Computed values

Formula; System; Method; Remark; n-type SBH modulation by the interfacial dopant, relative to the undoped contact [eV]
Er in place of Ni at the interface of NiSi(010) on Si(001); 1.69×10¹⁴ per cm²; DFT-HSE06; "another sort of site lies lower; a coarse k-mesh; a lone dopant may differ; an idealized interface; the same calculation in r2SCAN failed its lab check"; -0.23